δ-Al<sub>3</sub>Ni<sub>2</sub>(10-10) slab [P-3m1], d<sub>slab</sub> = 3.5 Å
functional: DFT-PBE
vacuum work function: 4.41 eV

MoN(11-20) slab [P6<sub>3</sub>/mmc], d<sub>slab</sub> = 7.1 Å
functional: DFT-PBE
mean nearest-neighbour distance: 2.102 Å
distance between the top and bottom atomic planes of the slab: 5.609 Å
separation of the closest pair of atoms: 2.047 Å

TiCrBr6, sheet
functional: PET-OMat-S (machine-learned potential)
formation energy from the elements: -1.18 eV/atom

YSc2AlN4 [P2/m]
functional: PBEsol0
calculated E<sub>g</sub>: 1.98 eV

HfSiN<sub>2</sub>O [P2<sub>1</sub>], point defect Ga<sub>Si</sub>, 1 out of 6
functional: DFT-r2SCAN
substitution energy: 4.33 eV

Sc<sub>2</sub>InAl<sub>3</sub>N<sub>6</sub> [P31m]
functional: DFT-PBEsol
calculated E<sub>g</sub>: 2.61 eV

1T'-TaTe<sub>2</sub>, free-standing 2D crystal, thickness 1 layer
functional: r2SCAN+D3(BJ)
vacuum work function: 4.87 eV

Sn<sub>2</sub>S<sub>3</sub>Te(110) slab [Imm2], d<sub>slab</sub> = 10.9 Å
functional: DFT-PBE
mean nearest-neighbour distance: 2.618 Å
distance between the top and bottom atomic planes of the slab: 9.341 Å
separation of the closest pair of atoms: 2.496 Å

In2CO [P-6m2], (11-20) surface, 3.9 Å film
functional: DFT (LDA)
conduction band minimum below the vacuum level: 4.88 eV

In<sub>3</sub>Ga<sub>2</sub>Sb<sub>5</sub> [Cm], point defect Si<sub>Ga</sub> (site 1 of 2), 1 out of 6
functional: DFT-r2SCAN
unit-cell edge length a: 14.94 Å
lattice constant b: 4.537 Å
cell length c: 11.08 Å
average of the 4 shortest interatomic distances from the doping site: 2.652 Å
relative change in volume per atom: 0.563 %

L10 NiPt [P4/mmm], (110) surface, 3.8 Å film
functional: DFT-PBEsol
mean nearest-neighbour distance: 2.514 Å
distance between the top and bottom atomic planes of the slab: 1.855 Å
separation of the closest pair of atoms: 2.514 Å

AlIn<sub>3</sub>As<sub>2</sub>Sb<sub>2</sub> [Fmm2]
functional: DFT (LDA)
calculated E<sub>g</sub>: 0.00 eV